Simulation summary

monoclinic BiVO4(11-1) with a RuSb2(010) overlayer | r2SCAN+rVV10 | work of interfacial separation 0.341 J/m^2 | shortest distance across the interface 2.10 Å | interface dipole 0.461 eV
Ga0.875In0.125P/AlP interface on a (110) AlAs0.125P0.875 substrate | HSE06 with spin–orbit coupling | conduction band offset (AlP relative to Ga0.875In0.125P) -0.572 eV | valence band offset (Ga0.875In0.125P relative to AlP) 0.611 eV | theoretical bandgap of Ga0.875In0.125P 2.19 eV | theoretical bandgap of AlP 2.23 eV
Mg2SiO4(100) with a WC(11-20) overlayer, lattice match 2 | r2SCAN+rVV10 with HSE06 band edges (remark: this method failed a lab check: a barrier's change between two metals on one substrate) | electron injection barrier 2.82 eV | hole injection barrier 3.96 eV
AlN(11-20) with a GaP(110) overlayer | r2SCAN+rVV10 | work of interfacial separation 1.21 J/m^2 | shortest distance across the interface 1.82 Å | interface dipole 0.990 eV
Zr2N2S(0001)/Te(10-10) heterojunction | r2SCAN+rVV10 with HSE06 band edges | valence band offset (Zr2N2S relative to Te) -0.778 eV | conduction band offset (Zr2N2S relative to Te) 0.241 eV
GdAlO3(001) with an Ir(110) overlayer | r2SCAN+rVV10 (remark: this method failed a lab check: work of separation) | work of interfacial separation 2.18 J/m^2
CaZn2As2(0001) with a Ni2Si(101) overlayer | r2SCAN+rVV10 with HSE06 band edges (remark: this method failed a lab check: a barrier's change between two metals on one substrate) | electron injection barrier 0.798 eV | hole injection barrier 0.416 eV
PbSe(110) with a Bi4Si3O12(110) overlayer | r2SCAN+rVV10 | work of interfacial separation 0.511 J/m^2 | shortest distance across the interface 2.34 Å | interface dipole -0.00600 eV
Im-3m Li(110) on P4/mmm MnIr(112), fit 3 | r2SCAN+rVV10 | work of interfacial separation 2.48 J/m^2 | shortest distance across the interface 2.53 Å | work function difference (Li minus MnIr) -1.17 eV
WC(10-10) with a Pt2Si(101) overlayer, lattice match 3 | r2SCAN+rVV10 | work of interfacial separation 3.20 J/m^2 | shortest distance across the interface 2.07 Å | work function difference (Pt2Si minus WC) -0.517 eV
PbTe(100) with a cubic CdSe(110) overlayer | r2SCAN+rVV10 | work of interfacial separation 0.313 J/m^2 | shortest distance across the interface 2.94 Å | interface dipole 0.519 eV
CuPN2(101)/TiO2(100) [P42/mnm] heterojunction | r2SCAN+rVV10 with HSE06 band edges | valence band offset (CuPN2 relative to TiO2) 0.457 eV | conduction band offset (CuPN2 relative to TiO2) 0.371 eV